HSE06 predicts that a neutral Pd vacancy in Ir2PdSi2 [P4/mbm] (40-atom cell) has an electronic DOS in a window of about ±0.4 eV centered on the Fermi energy of 0.247 states/eV per atom.
SOGGA gives L12 PdCu3 [Pm-3m] an electronic DOS in a window of about ±0.4 eV centered on the Fermi energy of 0.413 states/eV per atom.